{"formula": "bare W(110)", "case": "reaction HfCp(OMe)3 → C8H13HfO3* + H* (by C-H scission; HfCp(OMe)3 = (cyclopentadienyl)trimethoxohafnium) at a full inhibitor layer of bis(dimethylamino)dimethylsilane (bound by SiMe2(NMe2)2 → SiC4H12N* + C2H6N*; 1.3 per nm²), less one molecule per cell,, 1.48 nm² cell", "xc": "r2SCAN+rVV10", "partial charge of the reacting C atom at the transition state from Bader analysis [e]": -0.51, "partial charge of the reacting H atom at the transition state from Bader analysis [e]": -0.13}
{"formula": "C2/m β-Ga2O3 with 2.5% Sn substitution on the Ga sublattice (9.5×10²⁰ dopants/cm³)", "case": "periodically repeated neutral dopants, site with 6 O neighbors, r2SCAN lattice constants of the pristine host, no SOC", "xc": "LAK on r2SCAN geometries", "remark": "not checked against measurements", "VBM shift upon doping, with host-core alignment [eV]": -0.038, "VBM spectral weight [%]": 97, "fraction of the valence band edge state on tin [%]": 0.0, "doping-induced conduction band edge shift (aligned at the host cores) [eV]": -0.087, "CBM spectral weight [%]": 99, "Sn contribution to the conduction band minimum [%]": 3.3}